[optB88-vdW//rev-vdW-DF2] H2* → 2 H* on Si-terminated NiSi2(111) at 15.6 Si nm⁻² precoverage, lateral cell area: 1.15 nm² (remark: the same calculation in rev-vdW-DF2 missed its lab check on clean surfaces' barriers): activation energy (Ea) relative to the adsorbed reactant state = 1.00 eV, reverse activation energy relative to the separately adsorbed products = 1.28 eV, apparent activation energy relative to the gas-phase reactant = 0.95 eV, transition-state destabilisation relative to the clean surface, both energies referenced to the gas (positive = less stable) = 0.18 eV
[RPBE//rev-vdW-DF2] I loss from SiF2I2* to give SiF2I* and I* on the Si-terminated (10-11) facet of hexagonal-phase MoSi2: apparent activation energy relative to the gas-phase reactant = 0.78 eV